Within LDA, a Pb dopant on a Bi site (Pb_Bi) in BiRuO3 [R3c] (1 out of 6) (remark: doubtful: it includes the strain energy of another functional's geometry) is found to have a ΔE_sub of -0.02 eV.

Within PBEsol, a Sn dopant on a Si site (Sn_Si) (site 1 of 2) in GeSi3O8 [C2] (1 out of 6) is found to have a ΔE_sub of 4.78 eV.

Br substituting for Te (site 2 of 3) in VMoSTe3 [P3m1] (1 in 12) was studied in r2SCAN (remark: doubtful: it includes the strain energy of another functional's geometry), where its ΔE_sub equals -0.74 eV.

Within PET-OMat-S (machine-learned potential), a potassium-for-rubidium substitution in Laves phase RbBi2 (substituted fraction x = 1/8) is found to have a ΔE_sub of -0.06 eV.

Within RPBE, Cu substituting for Zn (site 1 of 2) in MgZnO2 [P3m1] (1 in 8) (remark: doubtful: it includes the strain energy of another functional's geometry) is found to have a ΔE_sub of 2.69 eV.

Within PBE, a Pb dopant on a Ga site (Pb_Ga) (site 3 of 4) in Ga6P5As [R3] (1 out of 12) is found to have a ΔE_sub of 2.00 eV.

Within rev-vdW-DF2, a Fe dopant on a Mo site (Fe_Mo) (next to 3 S and 3 Te) in Mo2SSeTe2 [P3m1] (1 out of 8) is found to have a ΔE_sub of 1.83 eV.

Within LDA, a Ge dopant on a B site (Ge_B) in a sheet of AlBN2 (1 out of 8) is found to have a ΔE_sub of 3.37 eV.

An As dopant on a S site (As_S) (site 2 of 2) in SnSSe [P3m1] (1 out of 8) was studied in revTPSS (remark: doubtful: it includes the strain energy of another functional's geometry), where its ΔE_sub equals 1.77 eV.

Within PBE, a Sn dopant on a Ge site (Sn_Ge) in SiGe [Imm2] (1 out of 16) is found to have a ΔE_sub of 0.32 eV.

A F dopant on an O site (F_O) (site 1 of 3) in ScLuAl2O6 [P-3m1] (1 out of 18) was studied in PBE, where its ΔE_sub equals 1.61 eV.

Within AM05, a Bi dopant on a Nb site (Bi_Nb) (next to 2 C and 4 N) in Hf2Nb2CN3 [Pm] (1 out of 8) (remark: doubtful: it includes the strain energy of another functional's geometry) is found to have a ΔE_sub of 6.80 eV.

Within LDA, a Na dopant on a Ca site (Na_Ca) in Ca2ZnP2 [I4/mmm] (1 out of 10) (remark: doubtful: it includes the strain energy of another functional's geometry) is found to have a ΔE_sub of 2.18 eV.

Within SevenNet-l3i5 (machine-learned potential), a Ti dopant on a Ta site (Ti_Ta) in TaNb2C3 [P2/m] (1 out of 4) is found to have a ΔE_sub of -0.86 eV.

Within PBE, a P dopant on a Se site (P_Se) (site 1 of 2) in Ge2SSe3 [C2] (doped at 1 in 18, biaxially strained by +2% in the (100) plane (tetragonal {001})) is found to have a ΔE_sub of 1.53 eV.

Within PBE, Mg substituting for Ag in AgInTe2 [R3m] (1 in 7) is found to have a ΔE_sub of -1.19 eV.

Within r2SCAN, a Bi dopant on a Hf site (Bi_Hf) in monoclinic hafnium dioxide [P21/c] (1 out of 8) (remark: doubtful: it includes the strain energy of another functional's geometry) is found to have a ΔE_sub of 9.33 eV.

An As dopant on a N site (As_N) (site 4 of 6) in GaAlN2 [Cm] (1 out of 18) was studied in MACE-MPA-0+D3(BJ) (machine-learned potential), where its ΔE_sub equals 4.48 eV.

Br substituting for Se in NbWSe2Te2 [P-6m2] (1 in 8) was studied in rev-vdW-DF2 (remark: doubtful: it includes the strain energy of another functional's geometry), where its ΔE_sub equals 0.86 eV.

Within PBE, a Ru dopant on a Ni site (Ru_Ni) in fluorite-type nickel disilicide (1 out of 8) is found to have a ΔE_sub of -0.17 eV.

A P dopant on a N site (P_N) (site 2 of 6) in Hf3ZrNb2N6 [P3m1] (1 out of 18) was studied in PBE, where its ΔE_sub equals 2.69 eV.

Within PET-OMat-S (machine-learned potential), a P dopant on a C site (P_C) in 3C-carborundum [F-43m] (1 out of 27) is found to have a ΔE_sub of 1.43 eV.

A W dopant on a Nb site (W_Nb) in NbMoCN [P3m1] (1 out of 9) was studied in PBE, where its ΔE_sub equals 0.78 eV.

Within SevenNet-0 (machine-learned potential), a Br dopant on an O site (Br_O) (site 1 of 4) in Y2TaNbO8 [C2] (1 out of 16) is found to have a ΔE_sub of 4.74 eV.

Within PBE, a Ge dopant on a Be site (Ge_Be) (site 5 of 10) in Be24HfMn [C2/m] (1 out of 24) is found to have a ΔE_sub of 0.89 eV.

Within PBEsol, a Nb dopant on a Ta site (Nb_Ta) in AgTaS3 [Cmcm] (1 out of 6) is found to have a ΔE_sub of 0.01 eV.

Within PBE+D3, a Sn dopant on an In site (Sn_In) in InGa3Se3S [P3m1] (biaxially strained by +2% in the ordered crystal's own (0001) plane, 1 out of 4) (remark: doubtful: it includes the strain energy of another functional's geometry) is found to have a ΔE_sub of 1.19 eV.

An Al dopant on an In site (Al_In) (site 1 of 4) in In4TeSe2S [P3m1] (1 out of 16) was studied in LDA (remark: doubtful: it includes the strain energy of another functional's geometry), where its ΔE_sub equals -0.38 eV.

Within LDA, a Pb dopant on an In site (Pb_In) (11-fold site) in Ni2In3 [P-3m1] (1 out of 18) (remark: doubtful: it includes the strain energy of another functional's geometry) is found to have a ΔE_sub of 0.78 eV.

Within r2SCAN+rVV10, a Rb dopant on a Ba site (Rb_Ba) in BaIr2P2 [I4/mmm] (1 out of 5) (remark: doubtful: it includes the strain energy of another functional's geometry) is found to have a ΔE_sub of 1.33 eV.

A C dopant on a N site (C_N) in WC-type niobium mononitride (-0.5% biaxial strain in the (0001) plane, 1/27 doping) was studied in r2SCAN, where its ΔE_sub equals 1.81 eV.

Within r2SCAN, Br substituting for S in Cd3SeS2 [Imm2] (1 in 10) (remark: doubtful) is found to have a ΔE_sub of 0.99 eV.